PBEsol gives wurtzite AlSb [P6₃mc] (-0.75% biaxial strain in the (0001) plane) a strain perpendicular to the (0001) plane of 0.379 %.
PBE gives Zn₄InGaO₇ (zinc indium gallium oxide) [P6₃/mmc] (+2.4% biaxial strain in the (0001) plane) a strain perpendicular to the (0001) plane of -2.039 %.
rev-vdW-DF2 predicts that ordered W₀.₅Mo₀.₅S₀.₅Te₁.₅ [P3m1] (-1.2% biaxial strain in the (0001) plane) has a strain perpendicular to the (0001) plane of 0.575 %.
PBE+D3(BJ) gives ordered In₀.₅Ga₀.₅Se₀.₅Te₀.₅ [R3m] (-2% biaxial strain in the (0001) plane) a strain perpendicular to the (0001) plane of 1.544 %.
PBEsol gives PbSi3Ge4 [P3m1] (-3% biaxial strain in the (0001) plane) a strain perpendicular to the (0001) plane of 2.051 %.
PBE gives Na₈InHg₃Pb₄ intermetallic [P6̄m2] (-1.5% biaxial strain in the (0001) plane) a strain perpendicular to the (0001) plane of 0.547 %.
PBEsol predicts that Ga₅AlN₆ (gallium aluminum nitride) [P3m1] (+1.6% biaxial strain in the (0001) plane) has a strain perpendicular to the (0001) plane of -0.779 %.
PBE+D3(BJ) predicts that Hf3SnSe8 [P-3m1] (+0.8% biaxial strain in the (0001) plane) has a strain perpendicular to the (0001) plane of -0.556 %.
PBE+D3(BJ) gives ordered NbMoS₀.₅Se₃.₅ [P3m1] (-1% biaxial strain in the (0001) plane) a strain perpendicular to the (0001) plane of 0.392 %.
PBE+D3(BJ) gives Sb₂SSeTe [R3m] (-1.5% biaxial strain in the (0001) plane) a strain perpendicular to the (0001) plane of 1.614 %.
PBEsol predicts that CoCuSi4 [R-3m] (+3% biaxial strain in the (0001) plane) has a strain perpendicular to the (0001) plane of -2.303 %.
PBEsol gives Mo₃Ru₃Co intermetallic [R3m] (+1.5% biaxial strain in the (0001) plane) a strain perpendicular to the (0001) plane of -0.965 %.
PBE predicts that Cd2SSe [P3m1] (-1.2% biaxial strain in the (0001) plane) has a strain perpendicular to the (0001) plane of 1.016 %.
PBEsol gives VGe2Sb [R3m] (-1.6% biaxial strain in the (0001) plane) a strain perpendicular to the (0001) plane of 1.358 %.
PBE predicts that In2GaAlO6 [P-6m2] (-1.5% biaxial strain in the (0001) plane) has a strain perpendicular to the (0001) plane of 1.323 %.
PBEsol gives Hg2SSe [P3m1] (+1% biaxial strain in the (0001) plane) a strain perpendicular to the (0001) plane of -0.891 %.
PBE predicts that α-Al2S3 [P61] (-1% biaxial strain in the (0001) plane) has a strain perpendicular to the (0001) plane of 0.655 %.
rev-vdW-DF2 predicts that WMoSe3Te [P3m1] (+1.6% biaxial strain in the (0001) plane) has a strain perpendicular to the (0001) plane of -0.739 %.
PBE+D3(BJ) gives HfSSe [P3m1] (-3% biaxial strain in the (0001) plane) a strain perpendicular to the (0001) plane of 1.064 %.
rev-vdW-DF2 predicts that BN [P6̄m2] (+3% biaxial strain in the (0001) plane) has a strain perpendicular to the (0001) plane of 0.014 %.
PBEsol predicts that ordered AlP₀.₅As₀.₅ [R3m] (-0.5% biaxial strain in the (0001) plane) has a strain perpendicular to the (0001) plane of 0.277 %.
PBE+D3(BJ) gives 3R-MoSe2 [R3m] (-0.75% biaxial strain in the (0001) plane) a strain perpendicular to the (0001) plane of 0.469 %.
PBEsol gives Al5PAs4 [R3m] (+0.5% biaxial strain in the (0001) plane) a strain perpendicular to the (0001) plane of -0.270 %.
PBE+D3(BJ) gives Hf₃Ta₂S₆Se₄ [P3m1] (+1.2% biaxial strain in the (0001) plane) a strain perpendicular to the (0001) plane of -0.523 %.